compound & symmetry & system & theory & near-Fermi-level density of states (DOS, window half-width ≈ 0.4 eV) [states/eV per atom] \\
\hline
ZrNiSi & P4/nmm & Al substituting for Ni, 1 in 8 & DFT (r2SCAN) & 0.523 \\